With RPBE//r2SCAN+rVV10, we obtain for the reaction N-H* + SiH2Cl2 → N-SiH2Cl* + HCl (first ligand exchange) on 2×1-reconstructed Si(100) with NH2 and H sharing each dimer and no alternation of the NH2 side along the row (lateral cell area of 1.18 nm²) (remark: not checked against measurements) an E_ads of the unreacted molecule (negative = bound) of 0.21 eV, an energy change on going from the separated reactants to the separated products of 0.45 eV, a reaction energy ΔE, separated reactants → separated products, at the most favorable site found of 0.45 eV, an E(adsorbed products) − E(separated reactants), before desorption of 0.73 eV and an E_des of the gaseous product of -0.27 eV.